DFT results

| Crystal | Space group | Case | Method | Remark | Isotropic hyperfine parameter a(⁶⁹Ga) [MHz] | ⁶⁹Ga anisotropic hyperfine parameter b (A∥ = a + 2b) [MHz] |
|---|---|---|---|---|---|---|
| wurtzite GaN | P63mc | Fe on Ga's site next to Li on Ga's site, charge +1, spin 3, about Cs symmetry, nucleus: Ga with 4 N at 1.93 to 1.95 Å, 4.54 Å from the atom with the most spin, mean of 2 alike | r²SCAN on HSE06 geometries | may be spin-contaminated; the isotropic part lacks core polarization; in a test radical the isotropic part was over 25% off the all-electron value | -17.1 | 0.37 |